According to ωB97X-D3(BJ), the gas-phase ligand exchange NiH(tmeda)Cl + SiH4 → NiH2(tmeda) + SiH3Cl (tmeda: tetramethylethylenediamine) has a Ni-H distance (new bond in the first product) of 1.46 Å, a Ni-H Mayer bond order (new bond in the first product) of 0.97, a Hirshfeld charge on the Ni in the first product of -0.15 e, a Si-Cl distance (new bond in the second product) of 2.05 Å, a Si-Cl Mayer bond order (new bond in the second product) of 1.13 and a Hirshfeld charge on the Si in the second product of 0.34 e.